{"formula": "rock salt calcium selenide", "xc": "SevenNet-0 (machine-learned potential)", "polycrystalline longitudinal sound velocity [km s⁻¹]": 4.558, "S-wave velocity of the polycrystalline material [km s⁻¹]": 2.557, "θD from elastic constants [K]": 284.1}
{"formula": "zinc-blende GaSb", "sg": "F-43m", "lab value": "longitudinal speed of sound 4.3 km/s, transverse speed of sound 2.52 km/s, Debye temperature 269 K", "xc": "PBEsol+D3", "polycrystalline longitudinal sound velocity [km s⁻¹]": 4.124, "S-wave velocity of the polycrystalline material [km s⁻¹]": 2.385, "θD from elastic constants [K]": 258.0}
{"formula": "HgTe", "sg": "F-43m", "lab value": "longitudinal speed of sound 2.76 km/s (298 K), Debye temperature 143 K (zincblende, T → 0 limit, from elastic constants, ultrasonic pulse superposition)", "xc": "Stillinger-Weber (force field)", "polycrystalline longitudinal sound velocity [km s⁻¹]": 2.759, "S-wave velocity of the polycrystalline material [km s⁻¹]": 1.336, "θD from elastic constants [K]": 138.3}
{"formula": "B1 cesium bromide", "lab value": "CsBr (CsCl type, Pm-3m): longitudinal speed of sound 2.491 km/s (single crystal, 286 K, Hill average of single-crystal constants, ultrasonic pulse), transverse speed of sound 1.408 km/s (single crystal, 298 K, Hill average of single-crystal constants, ultrasonic pulse); CsBr (Pm-3m): Debye temperature 125 K (from measurements near half the Debye temperature)", "xc": "DFT-PBEsol", "polycrystalline longitudinal sound velocity [km s⁻¹]": 2.310, "S-wave velocity of the polycrystalline material [km s⁻¹]": 1.228, "θD from elastic constants [K]": 113.5}